Simulation summary

DFT (r2SCAN) run on monoclinic Ga2O3, sulfur on the oxygen site paired with sulfur on the oxygen site (S_O–S_O), charge +2, on the O site with 3 Ga at 1.84 to 1.94 Å, atom: S with 1 S at 2.06 Å and 3 Ga at 2.27 to 2.60 Å, part of the defect finished: ground-state Bader charge of S = -0.52 e
r²SCAN on r²SCAN+rVV10 geometries run on Ge(100)-(2×1) with every dimer capped by one SH and one H, the SH groups aligned on one side of the row, surface S atom (bonded to H and Ge, and to Al of the adsorbate; 0.2 Å below the adsorbate-free surface's top heavy atom) beside the adsorbed product of the step S-H* + AlMe3 → S-AlMe2* + CH4, coverage = 0.78/nm2 (remark: the product may have lower forms) finished: ground-state Bader charge of S = -0.50 e, S Bader charge (core-hole state, incl. hole charge) = -0.37 e
DFT (r2SCAN) run on RuO2 [P4_2/mnm], bound S–vacancy pair, with the vacancy on the O site,, S coordinated by 3 Ru and 1 O (remark: run without spin, though r2SCAN would give the crystal moments) finished: net Bader charge of sulfur = -0.21 e, V_Bader(S) = 15.0 Å³
DFT (r2SCAN) run on added sulfur atom in amorphous TiSi, in one cell, at the highest saddle of the easiest endless path, with nearby atoms Ti 2.16, Si 2.33, Ti 2.42, Si 2.43, Ti 2.45 Å away (remark: a learned potential made the glass) finished: Bader effective charge of S = -1.43 e, estimated partial volume per S atom = 12.3 Å³, largest shift in a host atom's position (one silicon atom) = 1.03 Å
DFT (r2SCAN) run on 2H-MoS2, fluorine on the sulfur site paired with niobium on the molybdenum site (F_S–Nb_Mo), 2H polytype, experimental lattice constants, charge state 0 finished: Bader partial charge q on one sulfur atom lying 2.4 Å from the defect center = -0.70 e, 2-atom average of the Mo net atomic charge (Bader) at 2.5 Å from the defect center = 1.28 e, 2-atom average of the S net atomic charge (Bader) at 2.6 Å from the defect center = -0.71 e, 2-atom average of the S net atomic charge (Bader) at 3.3 Å from the defect center = -0.69 e, 2-atom average of the Mo net atomic charge (Bader) at 3.4 Å from the defect center = 1.23 e, 2-atom average of the S net atomic charge (Bader) at 3.4 Å from the defect center = -0.64 e
r²SCAN on r²SCAN+rVV10 geometries run on bare Si0.5Ge0.5(100) slab with surface dimers buckled in a p(2 × 2) pattern, S atom (in F3S; bonded to 3 F, and to Ge of the surface) of reacted SF6 (split into F3S (on Ge), F (on Ge) and 2 × F (on Si)), coverage = 0.82/nm2 (remark: one random arrangement of the alloy; other products may be lower; less sure, as electrons probably drifted into a level that the hole pulls down) finished: S Bader charge (core-hole state, incl. hole charge) = 1.19 e, extra electrons in the adsorbate's Bader volumes with the core hole relative to the ground state (overestimate of charge transfer) = 0.59
DFT (r2SCAN) run on zinc blende ZnS, zinc divacancy (Vac_Zn–Vac_Zn), charge -2, atom: S with 3 Zn at 2.25 to 2.28 Å, 2.2 Å from the defect finished: ground-state Bader charge of S = -0.90 e, change in S Bader charge relative to the perfect crystal = 0.04 e